Computed values

crystal	symmetry	system	functional	remark	result
gas-phase dissociative electron attachment e⁻ + Zr(CH2tBu)Cl3 → Zr(CH2tBu)Cl2 + Cl⁻	-	-	B2GP-PLYP-D3(BJ)//ωB97X-D3(BJ)	not checked against measurements	E_th (thermochemical, 0 K) 1.67 eV
gas-phase dissociative electron attachment e⁻ + SnMe3(SiH3) → SnMe3⁻ + SiH3	-	-	B2GP-PLYP-D3(BJ)//ωB97X-D3(BJ)	not checked against measurements	E_th (thermochemical, 0 K) 1.32 eV
amorphous In-Ga-Zn-O (In:Ga:Zn = 2:1:2)	-	O atom (bonded to 1 In, 1 Ga and 1 Zn; to 2 In, 1 Ga and 1 Zn without the defect; 1.97 Å from the defect) at an O vacancy (charge +2; the missing O was bonded to 1 Ga and 3 Zn; nearest metals Ga at 1.8 Å, Zn at 2.0 Å, Zn at 2.2 Å, Zn at 2.7 Å and In at 3.6 Å)	LAK on r2SCAN geometries	such values missed their lab check; a learned potential made the glass	¹⁷O QCC (C_Q) 4.10 MHz
a-InGaZnO₄ (low density, 4.75 g/cc)	-	O atom (bonded to 1 In, 1 Ga and 1 Zn; 2.69 Å from the defect) at interstitial H (charge +1; as a hydroxyl; nearest metals In at 2.5 Å, In at 2.6 Å, In at 2.7 Å, Zn at 2.9 Å and Ga at 3.2 Å)	r2SCAN	not checked against measurements; a learned potential made the glass; without the cell's charged background, about 0.2 eV higher per unit of positive charge; with the core hole its sign may differ	initial-state O 1s binding energy relative to the average for oxygen in the defect-free film 0.77 eV; initial-state ΔBE(O 1s) vs. the same atom without the defect 0.26 eV
adsorbate-free Cu(111)	-	band of the symmetric Cu-N stretch of NH bonded to C and two Cu (one mode per cell) at the reacting site after the step aniline → NHPh* + H* (aniline dissociates at a bond to H), A_cell = 0.9 nm²	PBEsol	the product may have lower forms	average bond length for the stretching mode 2.031 angstrom
Si(111):H (1 H per top Si)	-	etch step (*Si)3Si• + CF3I(g) → (*Si)3SiI + CF3(g) (the dangling bond taking I from CF3I), 1.15 nm² slab model	r2SCAN+rVV10	its k-points omit Γ, so the gap may be too wide	E_LUMO of the reacted slab (E_vac = 0, any gas product removed) -3.79 eV
Ti-doped orthorhombic Pbcn HfO₂ with 18.8% of cation sites doped	-	fully relaxed, single Hf₂₆Ti₆O₆₄ SQS	r2SCAN+rVV10	not checked against measurements	relative energy (polar Pca2_1 phase = 0) 6.7 meV per formula unit
F* on Mo(110) with 7.1 pre-adsorbed C* per nm²	-	lateral cell area: 1.12 nm²	rev-vdW-DF2	the surface itself rearranges; the layer has a lower arrangement that the search missed; the search may have missed a lower arrangement of the layer; may include a further rebuilding of the surface	smallest bond length between F of the adsorbate and Mo of the surface 1.86 angstrom
a-SiCN:H (21 at.% H, Si₄₆N₃₂C₂₆H₂₈)	-	reaction Si-H + HF → Si-F + H2 of one molecule with one Si-H bond, bond with min. E_TS among those tested	r2SCAN+rVV10	barely checked against measurements; the glass is a bond-switching model; this glass's gap and easiest reactions may be those of defects; probably about 0.2 eV too low, to judge by coupled cluster on molecules; a higher saddle may lie on the way	E_act with respect to the molecule's most favorable state next to the bond 0.71 eV
tetragonal AlTi	P4/mmm, #123	Fᵢ migration	r2SCAN	not checked against measurements; run without spin, though r2SCAN would give the crystal moments	E_m (3D diffusion, without ZPE) 0.70 eV; 3D migration energy barrier E_m with zero-point correction 0.68 eV
hydroxylated m-ZrO₂(1̄11) with 4.5 bridging OH/nm²	-	H2O adsorbed on a full inhibitor layer of 3-hexyne (bound by hexyne + H* → C6H11*; 3.0 per nm²), 1.33 nm² periodic slab, gas held at 10 Pa	transition-state theory on rev-vdW-DF2//r2SCAN+rVV10	r2SCAN+rVV10 missed its lab check on layers' densities and losses	base-10 logarithm of the equilibrium fractional coverage of the intact adsorbate at 250 °C, without reactions -2.4
the gas-phase dissociative ionization e⁻ + Mo(O)MeCl → MoMeCl + O⁺ + 2 e⁻	-	-	B2GP-PLYP-D3(BJ)//ωB97X-D3(BJ)	not checked against measurements	E_th (thermochemical, 0 K) 20.53 eV
an isolated pair of neutral Fe and Sr atoms	-	lowest electronic state found, relative to the separate atoms	scalar-relativistic ωB97M-V	not checked against measurements	interaction energy at a separation of 0.25 Å 10126.2 eV; interaction energy at a separation of 0.3 Å 6716.7 eV; interaction energy at a separation of 0.35 Å 4453.3 eV; interaction energy at a separation of 0.4 Å 3070.9 eV; interaction energy at a separation of 0.45 Å 2204.1 eV; interaction energy at a separation of 0.5 Å 1616.0 eV
amorphous Al₂O₃ surface with an OH density of 7.2 nm⁻²	-	reaction OH* + tBuCOOH → O2CtBu* + H2O (tBuCOOH = pivalic acid), slab cell with a surface area of 1.11 nm²	optB88-vdW//r2SCAN+rVV10	r2SCAN+rVV10 missed its lab check on barriers; one patch of a glass that a learned potential made; the slab has a lower form	E_TS relative to the separated reactants -1.22 eV
amorphous In-Ga-Zn-O (In:Ga:Zn = 1:3:2)	-	Ga atom (bonded to 5 O; to 6 O without the defect; 3.88 Å from the defect) at interstitial H (charge -1; as a hydroxyl; nearest metals Ga at 2.4 Å, Zn at 2.7 Å, Ga at 2.9 Å, In at 3.1 Å and In at 3.2 Å)	HSE06 on r2SCAN geometries	such values missed their lab check; a learned potential made the glass; metals trap two of the electrons, and in HSE06 such forms are almost never as stable as charge +1; includes a lasting rearrangement of the glass	NQCC C_Q for Ga-71 16.5 MHz
amorphous gallium zinc oxide with an atomic Ga:Zn ratio of 1:5	-	O atom (neighbours Ga at 1.82 Å (which has 3 O), Zn at 1.91 Å (4 O), Zn at 1.92 Å (4 O); 2.76 Å from the defect) at an O vacancy (charge +1; the missing O was bonded to 2 Ga and 1 Zn; nearest metals Ga at 1.8 Å, Ga at 2.0 Å, Zn at 2.6 Å, Zn at 3.0 Å and Zn at 3.4 Å)	HSE06 on r2SCAN geometries	not checked against measurements; a learned potential made the glass; this form is never the stable one in HSE06	¹⁷O a_iso -59.2 MHz; ¹⁷O hyperfine tensor eigenvalue closest to zero -44.8 MHz; ¹⁷O hyperfine tensor eigenvalue of second-largest magnitude -45.6 MHz; ¹⁷O hyperfine principal value (largest in magnitude) -87.1 MHz